At the r2SCAN+rVV10 level, m-phase ZrO2 (P21/c) with a cerium content of 12.5% of all cations (epitaxially strained to the (111) plane of the polar phase at +2% biaxial strain, in its own lowest-energy orientation, single Zr28Ce4O64 SQS) (remark: not checked against measurements) shows a shortest edge of the pseudocubic cell of 5.038 Å, a middle edge of the pseudocubic cell of 5.173 Å and a longest edge of the pseudocubic cell of 5.382 Å.

At the r2SCAN meta-GGA level, tetragonal (P42/nmc) HfO2 doped with 3.12 at.% Sn (cation basis) (zero pressure, one Hf31SnO64 SQS) (remark: not checked against measurements; the tetragonal cell has distorted in this method) shows a shortest edge of the pseudocubic cell of 5.064 Å, a middle edge of the pseudocubic cell of 5.079 Å and a longest edge of the pseudocubic cell of 5.214 Å.

At the DFT-LDA level, antipolar orthorhombic Pbca HfO2 with a cerium cation fraction of 25% (zero pressure, one Hf24Ce8O64 SQS) shows a shortest edge of the pseudocubic cell of 5.083 Å, a middle edge of the pseudocubic cell of 5.111 Å and a longest edge of the pseudocubic cell of 5.241 Å.

According to r2SCAN meta-GGA, Cr-doped tetragonal (P42/nmc) HfO2 with Cr on 18.8% of cation sites and compensating vacancies on 4.69% of O sites (zero pressure, one Hf26Cr6O61 SQS) (remark: not checked against measurements; the tetragonal cell is distorted, and is tetragonal only on average) has a shortest edge of the pseudocubic cell of 5.032 Å, a middle edge of the pseudocubic cell of 5.038 Å and a longest edge of the pseudocubic cell of 5.108 Å.

At the DFT-LDA level, tetragonal (P42/nmc) Hf0.5Zr0.5O2 doped with 6.25 at.% Si (cation basis) (epitaxially strained to the (001) plane of the polar phase at -2% biaxial strain, in its own lowest-energy orientation, single Hf15Zr15Si2O64 SQS) (remark: not checked against measurements; the tetragonal cell is distorted, and is tetragonal only on average) shows a shortest edge of the pseudocubic cell of 4.880 Å, a middle edge of the pseudocubic cell of 5.122 Å and a longest edge of the pseudocubic cell of 5.168 Å.

According to r2SCAN meta-GGA, non-polar orthorhombic (Pbcn) HfO2 with Zr on 75% of the cation sites, with the dopants filling adjacent cation planes in turn, normal to the polar phase's b axis (Zr24Hf8O64 supercell, cell shape and volume relaxed to zero stress) has a shortest edge of the pseudocubic cell of 4.968 Å, a middle edge of the pseudocubic cell of 5.230 Å and a longest edge of the pseudocubic cell of 5.727 Å.

At the r2SCAN meta-GGA level, m-phase Hf0.5Zr0.5O2 with P21/c symmetry (epitaxially strained to the (001) plane of the polar phase at -3% biaxial strain, in its own lowest-energy orientation, single Hf16Zr16O64 SQS) (remark: not checked against measurements) shows a shortest edge of the pseudocubic cell of 4.899 Å, a middle edge of the pseudocubic cell of 5.109 Å and a longest edge of the pseudocubic cell of 5.427 Å.

According to DFT (PBEsol), Ba-doped monoclinic HfO2 (P21/c) with Ba on 3.12% of cation sites and charge-compensating vacancies on 1.56% of O sites (epitaxially strained to the (001) plane of the polar phase at +2% biaxial strain, in its own lowest-energy orientation, single Hf31BaO63 SQS) (remark: not checked against measurements) has a shortest edge of the pseudocubic cell of 5.121 Å, a middle edge of the pseudocubic cell of 5.129 Å and a longest edge of the pseudocubic cell of 5.354 Å.

At the r2SCAN meta-GGA level, tetragonal (P42/nmc) ZrO2 with Sr on 3.12% of the cation sites and Ta on 6.25% of the cation sites (stress-free, one quasi-random Zr29Ta2SrO64 cell) (remark: not checked against measurements; the tetragonal cell is distorted, and is tetragonal only on average) shows a shortest edge of the pseudocubic cell of 5.103 Å, a middle edge of the pseudocubic cell of 5.111 Å and a longest edge of the pseudocubic cell of 5.243 Å.

According to DFT (PBEsol), tetragonal P42/nmc HfO2 with Gd and Nb substituting 12.5% and 12.5% of the cations, respectively (zero pressure, one Hf24Gd4Nb4O64 SQS) (remark: not checked against measurements) has a shortest edge of the pseudocubic cell of 5.091 Å, a middle edge of the pseudocubic cell of 5.107 Å and a longest edge of the pseudocubic cell of 5.173 Å.

According to r2SCAN meta-GGA, the antipolar Pbca phase of ZrO2 with Fe substituted on 6.25% of the cation sites and 1.56% of the O sites vacant for charge compensation (zero pressure, one Zr30Fe2O63 SQS) (remark: not checked against measurements) has a shortest edge of the pseudocubic cell of 5.040 Å, a middle edge of the pseudocubic cell of 5.099 Å and a longest edge of the pseudocubic cell of 5.249 Å.

At the r2SCAN+rVV10 level, the antipolar Pbca phase of HfO2 with Lu substituted on 18.8% of the cation sites and 4.69% of the O sites vacant for charge compensation (zero pressure, one Hf26Lu6O61 SQS) (remark: not checked against measurements) shows a shortest edge of the pseudocubic cell of 5.060 Å, a middle edge of the pseudocubic cell of 5.106 Å and a longest edge of the pseudocubic cell of 5.191 Å.

At the HSE06 hybrid DFT level, Ga-doped monoclinic HfO2 (P21/c) with Ga on 18.8% of cation sites and charge-compensating vacancies on 4.69% of O sites (zero pressure, one Hf26Ga6O61 SQS) (remark: not checked against measurements) shows a shortest edge of the pseudocubic cell of 5.107 Å, a middle edge of the pseudocubic cell of 5.113 Å and a longest edge of the pseudocubic cell of 5.293 Å.

At the r2SCAN+rVV10 level, monoclinic (P21/c) ZrO2 with Y on 6.25% of the cation sites and compensating vacancies on 1.56% of the O sites (clamped to the polar phase's (111) plane at +3% biaxial strain, in its own lowest orientation, one quasi-random Zr30Y2O63 cell) (remark: not checked against measurements) shows a shortest edge of the pseudocubic cell of 5.030 Å, a middle edge of the pseudocubic cell of 5.183 Å and a longest edge of the pseudocubic cell of 5.367 Å.

According to HSE06 hybrid DFT, N-doped m-ZrO2 (P21/c), 6.25% of anion sites substituted, with 3.12% compensating O vacancies (Zr32O58N4 supercell, cell shape and volume relaxed to zero stress) (remark: not checked against measurements) has a shortest edge of the pseudocubic cell of 5.166 Å, a middle edge of the pseudocubic cell of 5.198 Å and a longest edge of the pseudocubic cell of 5.323 Å.

According to DFT-LDA, m-phase HfO2 with P21/c symmetry (+3% biaxial strain relative to the polar phase's (101) plane, lowest-energy orientation for this phase) (remark: not checked against measurements) has a shortest edge of the pseudocubic cell of 4.944 Å, a middle edge of the pseudocubic cell of 5.063 Å and a longest edge of the pseudocubic cell of 5.127 Å.

At the DFT-LDA level, tetragonal (P42/nmc) HfO2 with Sc on 6.25% of the cation sites and compensating vacancies on 1.56% of the O sites (clamped to the polar phase's (001) plane at -3% biaxial strain, in its own lowest orientation, one quasi-random Hf30Sc2O63 cell) (remark: not checked against measurements) shows a shortest edge of the pseudocubic cell of 4.827 Å, a middle edge of the pseudocubic cell of 5.019 Å and a longest edge of the pseudocubic cell of 5.127 Å.

According to DFT (PBEsol), ZrO2:Y,F (P21/c monoclinic) with 6.25% cation-site Y and 3.12% anion-site F (zero pressure, one Zr30Y2O62F2 SQS) (remark: not checked against measurements) has a shortest edge of the pseudocubic cell of 5.155 Å, a middle edge of the pseudocubic cell of 5.216 Å and a longest edge of the pseudocubic cell of 5.321 Å.

At the r2SCAN meta-GGA level, m-HfO2 (space group P21/c) with substitutional Gd at 6.25% and Ce at 3.12% of cation sites plus charge-compensating vacancies at 1.56% of O sites (zero pressure, one Hf29Gd2CeO63 SQS) (remark: not checked against measurements) shows a shortest edge of the pseudocubic cell of 5.147 Å, a middle edge of the pseudocubic cell of 5.212 Å and a longest edge of the pseudocubic cell of 5.314 Å.

At the r2SCAN+rVV10 level, antipolar orthorhombic (Pbca) HfO2 with Zr on 50% of the cation sites, with the dopants filling adjacent cation planes in turn, normal to the polar phase's b axis (stress-free, Hf16Zr16O64 cell) shows a shortest edge of the pseudocubic cell of 5.013 Å, a middle edge of the pseudocubic cell of 5.065 Å and a longest edge of the pseudocubic cell of 5.239 Å.

According to r2SCAN meta-GGA, Al-doped tetragonal (P42/nmc) HfO2 with Al on 12.5% of cation sites and compensating vacancies on 3.12% of O sites (epitaxially strained to the (111) plane of the polar phase at +2% biaxial strain, in its own lowest-energy orientation, single Hf28Al4O62 SQS) (remark: not checked against measurements; the tetragonal cell is distorted, and is tetragonal only on average) has a shortest edge of the pseudocubic cell of 5.066 Å, a middle edge of the pseudocubic cell of 5.068 Å and a longest edge of the pseudocubic cell of 5.254 Å.

At the DFT-LDA level, m-phase Hf0.5Zr0.5O2 (P21/c) with a cerium content of 12.5% of all cations (zero pressure, one Hf14Zr14Ce4O64 SQS) shows a shortest edge of the pseudocubic cell of 5.132 Å, a middle edge of the pseudocubic cell of 5.196 Å and a longest edge of the pseudocubic cell of 5.279 Å.

At the DFT (PBEsol) level, antipolar orthorhombic Pbca Hf0.5Zr0.5O2 with a tin cation fraction of 18.8% (zero pressure, one Hf13Zr13Sn6O64 SQS) (remark: not checked against measurements) shows a shortest edge of the pseudocubic cell of 5.009 Å, a middle edge of the pseudocubic cell of 5.062 Å and a longest edge of the pseudocubic cell of 5.228 Å.

At the HSE06 hybrid DFT level, Co-doped monoclinic HfO2 (P21/c) with Co on 9.38% of cation sites and charge-compensating vacancies on 4.69% of O sites (zero pressure, one Hf29Co3O61 SQS) (remark: not checked against measurements) shows a shortest edge of the pseudocubic cell of 5.134 Å, a middle edge of the pseudocubic cell of 5.134 Å and a longest edge of the pseudocubic cell of 5.291 Å.